DFT results

## bare (10-10) β-Si3N4, C atom (in C2H3O2; bonded to 2 O and C) of reacted acetic acid (split into C2H3O2 (on Si) and H (on N)), coverage = 0.76/nm2
r²SCAN on r²SCAN+rVV10 geometries results
remark: other products may be lower
initial-state Bader charge of C (no core hole): 1.57 e

## α-cristobalite SiO2(101) surface with 4.9 F atoms per nm², C atom (bonded to 3 H and N; one of 8 alike) of intact adsorbed Sn(NMe2)4, coverage = 0.61/nm2
r²SCAN on r²SCAN+rVV10 geometries results
initial-state Bader charge of C (no core hole): 0.38 e
Bader charge on core-ionised C, counting the hole's positive charge: -0.75 e
gain in QTAIM electron population of the adsorbate due to the core hole (exaggerates the charge transfer): 0.06
highest minus lowest initial-state C 1s core-level shift (CLS) among like atoms: 0.59 eV

## bare monoclinic ZrO2(-111), C atom (in C3H7O; bonded to 3 H and C; one of 2 alike) of reacted Ti(OiPr)4 (split into C9H21O3Ti (on O and Zr) and C3H7O (on Zr)), coverage 0.56 per nm²
r²SCAN on r²SCAN+rVV10 geometries results
remark: other products may be lower
initial-state Bader charge of C (no core hole): 0.05 e
Bader charge on core-ionised C, counting the hole's positive charge: -1.10 e
gain in QTAIM electron population of the adsorbate due to the core hole (exaggerates the charge transfer): 0.14
highest minus lowest initial-state C 1s core-level shift (CLS) among like atoms: 0.25 eV

## fluorinated monoclinic HfO2(001), with 7.6 bridging F per nm², C atom (bonded to H and 2 O) of intact adsorbed HCOOH, coverage 0.95 per nm²
r²SCAN on r²SCAN+rVV10 geometries results
remark: one of several forms of this termination; the surface is metastable, as it has a lower form; less sure, as electrons probably drifted into a level that the hole pulls down
Bader charge on core-ionised C, counting the hole's positive charge: 0.56 e
gain in QTAIM electron population of the adsorbate due to the core hole (exaggerates the charge transfer): 0.22